Computed values

DFT (PBEsol) predicts that Ti₃Pd₇ (C2/m) has a formation energy of -0.65 eV per atom. PET-OMat-S (machine-learned potential) gives Ti₂CoIrGe₂ (Pmc2₁) a transverse speed of sound in a polycrystal of 2.731 km/s and an elastic Debye temperature of 371.9 K. HSE06 hybrid DFT gives Hf substituting for Co in L10 CoPt (P4/mmm) (1 in 16) (remark: doubtful: it includes the strain energy of another functional's geometry) a substitution energy of -3.14 eV. HSEsol predicts that Ba₂Si(010) surface (Pnma) (10.5 Å film) has a calculated band gap of 0.38 eV. SevenNet-l3i5 (machine-learned potential) gives indium at the silver position (In_Ag) in Ca₅Ag₂Cd (Fmmm) (1 in 8) a substitution energy of -0.15 eV. HSEsol predicts that the (001) surface of Ni2Cu (C2/c) (8.1 Å film) (remark: doubtful: it includes the strain energy of another functional's geometry) has a surface energy of 1.44 J/m². r2SCAN meta-GGA gives Cu3AgZn2Si2S8 (P1) a hole mass (harmonic mean over directions) of 0.828 m_e and an energy of mixing from Cu2ZnSiS4 and Ag2ZnSiS4 in the Pmn21 structure of 9.813 meV/atom. MACE-MPA-0 (machine-learned potential) predicts that cadmium at the zinc position (Cd_Zn) (site 4 of 7) in Zn₇S₄Se₃ (Cm) (1 in 14) has a substitution energy of 0.48 eV.